Calculated properties

DFT-r2SCAN predicts that GaNi₅As in No. 123 has a shortest Ni–As distance of 2.32 Å, a shortest Ni–Ga distance of 2.50 Å and a NN Ni–Ni separation of 2.50 Å.
DFT-r2SCAN predicts that Y₂GeSi₂ in No. 71 has an atomic volume of 20.7 A^3/atom.
DFT-r2SCAN predicts that Cr₆Mo₂V in No. 12 has a NN Cr–Cr separation of 2.58 Å, a shortest Mo–Cr distance of 2.58 Å and a shortest V–Mo distance of 2.59 Å.
r²SCAN + SOC gives CdBiO₂At in No. 11 a spin splitting of the valence band of 0.00 meV, a valence-band spin-splitting strength αv of 0.00 eV Å, a magnitude of the conduction-band spin splitting of 0.00 meV and a coefficient α of the linear-in-k spin splitting in the conduction band of 0.00 eV Å.
DFT-r2SCAN predicts that Mg2IrAg in P4/mmm has a Re εr at 633 nm wavelength of -5.3 and an imaginary dielectric function ε2(633 nm) of 13.
DFT-r2SCAN predicts that Pt₂La₅ in No. 15 has an atomic volume of 31.6 A^3/atom.
DFT-r2SCAN gives Hf3NiCu2Al3 in P-62m an elastic tensor component C11 of 243 GPa, an elastic tensor component C12 of 86.7 GPa, an elastic tensor component C13 of 115 GPa, an elastic tensor component C33 of 209 GPa and an elastic tensor component C44 of 122 GPa.
r²SCAN+U gives FeP₃O₁₁ in No. 15 a density-of-states mass of conduction electrons of 38 m_e, a NC (300 K) of 5.8e+21 cm⁻³, a separation between the lowest conduction band and the next one of the same spin of 0.00 eV, a hole effective mass of 23 m_e, a density-of-states mass md* for holes of 15 m_e and a NV (300 K) of 1.5e+21 cm⁻³.
DFT-r2SCAN predicts that Sn₄Pd₂Mn in No. 166 has a Mn 3d PDOS per atom integrated over occupied states of 5.5, a mean energy of the filled manganese 3d states measured from the Fermi level of -3.32 eV, a Pd 4d PDOS per atom integrated over occupied states of 9.3, a mean energy of the filled palladium 4d states measured from the Fermi level of -3.82 eV, a Sn 5s PDOS per atom integrated over occupied states of 1.5 and a mean energy of the filled tin 5s states measured from the Fermi level of -7.34 eV.
DFT-r2SCAN gives NiPd3 in I4/mmm a Ni 3d PDOS at EF (states/eV/Ni atom) of 1.51 and a Pd 4d PDOS at EF (states/eV/Pd atom) of 0.82.
r²SCAN+rVV10 shifted to the HSE06 gap gives tin monosulfide in No. 160 a refractive index at 589 nm (E ⊥ c) of 4.80 and an index of refraction along c at a wavelength of 589 nm of 4.68. When SnS (orthorhombic) is measured, the refractive index is 3.6 (single crystal, infrared, extrapolated to zero wavelength, excluding lattice and free-carrier parts, infrared reflection).
DFT-r2SCAN gives Sc2NSe in R-3m (remark: metallic, and in good metals electrons carry most of the heat) a B/G of 1.43, a compressional wave velocity of 7.25 km s⁻¹, a speed of sound (transverse waves) of 4.36 km s⁻¹, a Debye sound velocity vD of 4.82 km s⁻¹, a characteristic Debye temperature Θ of 577 K and a glass limit of κ_lat of 1.4 W/(m·K).
DFT-r2SCAN gives Cr5Se6S2 in P-3m1 a Se magnetic moment of -0.12 μB and a S magnetic moment of -0.10 μB.
DFT-r2SCAN predicts that FeLa₄OS₆ in No. 186 has an O 2p PDOS per atom integrated over occupied states of 4.7, a barycentre of the filled part of the O 2p band referenced to the valence band edge Ev of -3.93 eV, a S 3p PDOS per atom integrated over occupied states of 4.7 and a barycentre of the filled part of the S 3p band referenced to the valence band edge Ev of -2.55 eV.
DFT-r2SCAN gives L12 Zn₃Nb an interband contribution to ε2 at 0.5 eV of 13, an interband contribution to ε2 at 0.75 eV of 18, an interband contribution to ε2 at 1 eV of 23, an interband contribution to ε2 at 1.25 eV of 17, an interband contribution to ε2 at 1.5 eV of 14 and an interband contribution to ε2 at 2 eV of 9.4.
DFT-r2SCAN gives Zn₂HgLiF₈ in No. 65 an average Bader volume of Li of 3.1 Å³, an average Bader volume of Hg of 15.9 Å³, an average Bader volume of Zn of 8.6 Å³ and an average Bader volume of F of 14.2 Å³.